Simulation summary

formula & space group & system & theory & remark & result \\
\hline
TaN & P-62m & C migration by the interstitial mechanism, at rest C takes a site of N and pushes that atom out & r²SCAN & not checked against measurements; the lowest interstitial has a host atom off its site, which may take a high barrier to reach; in the undisturbed crystal it would dissolve less, bind to vacancies much more strongly and perhaps move faster; a lower path may have been missed; reaching this path from the most stable site may cost more & [001] migration barrier ΔE$_{mig}$ without zero-point vibrational energy (ZPVE) 4.81 eV; ZPE-corrected diffusion barrier along [001] 4.81 eV \\
clean (110) surface of Mo & - & reaction CoCp2 → Co(C5H5)* + C5H5* (dissociative adsorption), in-plane supercell area 1.12 nm² & r2SCAN+rVV10 & crowded by its periodic images; the saddle covers only a later part of the step; the saddle covers only part of the step & ZPE correction to the activation barrier, measured from an intermediate -0.05 eV; zero-point vibrational contribution to the energy of the activated complex, relative to the separated reactants -0.12 eV \\